Simulation summary

[DFT-r2SCAN] γ′-V2O5: B/G = 1.42, longitudinal acoustic velocity = 4.31 km s⁻¹, transverse sound velocity = 2.60 km s⁻¹, Debye velocity = 2.87 km s⁻¹, Debye temperature (Θ_D) = 357 K, minimum lattice thermal conductivity κ_min = 0.92 W/m-K
[r²SCAN+U] β-Ni2P2O7: B/G = 2.20, longitudinal acoustic velocity = 7.61 km s⁻¹, transverse sound velocity = 4.05 km s⁻¹, Debye velocity = 4.52 km s⁻¹, Debye temperature (Θ_D) = 615 K, minimum lattice thermal conductivity κ_min = 1.8 W/m-K
[DFT-r2SCAN] SnAg4Ca5 (#123) (remark: metallic, and in good metals electrons carry most of the heat): B/G = 2.32, longitudinal acoustic velocity = 3.64 km s⁻¹, transverse sound velocity = 1.90 km s⁻¹, Debye velocity = 2.13 km s⁻¹, Debye temperature (Θ_D) = 215 K, minimum lattice thermal conductivity κ_min = 0.48 W/m-K
[DFT-r2SCAN] AgPt8 (#139) (remark: metallic, and in good metals electrons carry most of the heat): B/G = 3.55, longitudinal acoustic velocity = 4.16 km s⁻¹, transverse sound velocity = 1.88 km s⁻¹, Debye velocity = 2.12 km s⁻¹, Debye temperature (Θ_D) = 253 K, minimum lattice thermal conductivity κ_min = 0.71 W/m-K
[DFT-r2SCAN] SnIrZr (#190) (remark: metallic, and in good metals electrons carry most of the heat): B/G = 2.19, longitudinal acoustic velocity = 4.85 km s⁻¹, transverse sound velocity = 2.58 km s⁻¹, Debye velocity = 2.89 km s⁻¹, Debye temperature (Θ_D) = 321 K, minimum lattice thermal conductivity κ_min = 0.78 W/m-K
[DFT-r2SCAN] SrGe6N8 (#44): B/G = 1.64, longitudinal acoustic velocity = 6.46 km s⁻¹, transverse sound velocity = 3.75 km s⁻¹, Debye velocity = 4.16 km s⁻¹, Debye temperature (Θ_D) = 519 K, minimum lattice thermal conductivity κ_min = 1.4 W/m-K
[DFT-r2SCAN] rhombohedral SmOF: B/G = 2.13, longitudinal acoustic velocity = 5.63 km s⁻¹, transverse sound velocity = 3.03 km s⁻¹, Debye velocity = 3.38 km s⁻¹, Debye temperature (Θ_D) = 416 K, minimum lattice thermal conductivity κ_min = 1.1 W/m-K
[r²SCAN+U] TlFe(SO4)2 (R-3): B/G = 1.28, longitudinal acoustic velocity = 3.76 km s⁻¹, transverse sound velocity = 2.33 km s⁻¹, Debye velocity = 2.57 km s⁻¹, Debye temperature (Θ_D) = 317 K, minimum lattice thermal conductivity κ_min = 0.81 W/m-K